{"formula": "LaScB2O6", "sg": "R-3", "case": "Ba substituting for La, 1 in 4", "xc": "WC", "total magnetization of the cell [Bohr magnetons]": 0.973, "largest local magnetic moment (spin contribution) [Bohr magnetons]": 0.052}
{"formula": "ScBi2SeS3Cl", "sg": "Cm, no. 8", "xc": "DFT (PBEsol)", "directionally averaged hole effective mass (harmonic mean) [mₑ]": 0.628, "enthalpy of mixing ΔH_mix from the C2/m end members ScBi2S4Cl and ScBi2Se4Cl [meV/atom]": -1.001}
{"formula": "9R-BaRuO3", "case": "As-on-Ru substitution (site 2 of 2), site fraction 1/6", "xc": "r2SCAN meta-GGA", "density of states within about 0.4 eV of the Fermi energy [states/eV per atom]": 0.526}
{"formula": "Ti4Fe5Al", "sg": "P4/mmm", "case": "neutral Fe vacancy (next to 6 Fe and 8 Ti), 40-atom cell", "xc": "r2SCAN meta-GGA", "density of states within about 0.4 eV of the Fermi energy [states/eV per atom]": 0.555}